We ran SevenNet-0 (machine-learned potential) on ordered MgTe0.25Se0.75 (R3m, #160) (ε_biax = -2% in the (0001) plane) and found that its volume is 27.9 Å³ per atom.
We ran CHGNet 0.3.0 (machine-learned potential) on NaY2Zn8In (Pmm2, #25) (ε_[001] = -0.8%, uniaxial) and found that its volume is 19.4 Å³ per atom.